Computed values

[DFT (r2SCAN)] (110) NSc3Zn surface (Cmcm, no. 63), 12.5 Å film: electron work function = 3.0 eV
[DFT (r2SCAN)] La2N3OTa (Immm, no. 71), neutral point defect Ta_i, 35-atom cell: largest displacement of a host atom = 0.827 angstrom
[DFT (r2SCAN)] As4CaY2Zr (P2/m, no. 10), point defect Na_Ca, 1 in 4: substitutional energy = 2.6 eV
[PBEsol+DMFT] La2Ni4P3 (I-4m2, no. 119): largest persistent d-electron local moment in the paramagnet = 0.043 μB, maximum instantaneous local moment of a d shell = 0.998 μB, quasiparticle mass renormalization = 1.181
[HISS] In3Se4, 2D form (remark: doubtful): electron work function = 5.2 eV
[DFT (r2SCAN)] YZn2Ge2 (Cmcm): volume per atom = 18 A^3/atom
[DFT (r2SCAN)] (100) RbSbSr surface (P4/nmm, no. 129), 8.4 Å film: ionization energy = 3.3 eV
[DFT (r2SCAN)] (110) Al3Rh2Ti surface (P4/mmm, no. 123), 4.2 Å film: average nearest-neighbour interatomic distance = 2.538 angstrom, slab thickness between the outermost nuclei = 2.115 angstrom, closest atom–atom distance = 2.478 angstrom
[r²SCAN+D3(BJ)-ATM] IrNb8 (Fmmm, no. 69), neutral point defect v_Ir, 36-atom cell: density of states within about 0.4 eV of the Fermi energy = 0.955 states/eV per atom
[hybrid DFT (HSE06)] (110) Al5NbRh4 surface (P4/mmm, no. 123), 8.3 Å film: density of states within about 0.2 eV of the Fermi energy = 0.399 states/eV per atom
[WC] AlCu6Ni (P4/mmm, no. 123), point defect Au_Cu (next to 2 Al, 8 Cu and 2 Ni), 1 in 24 (remark: doubtful: it includes the strain energy of another functional's geometry): substitutional energy = 0.1 eV
[DFT-PBEsol] CMoNRuV2 (C2, no. 5): density of states within about 0.4 eV of the Fermi energy = 0.663 states/eV per atom, formation energy referenced to the Imm2 phases of Mo3RuCN and V3RuCN = -0.904 meV atom⁻¹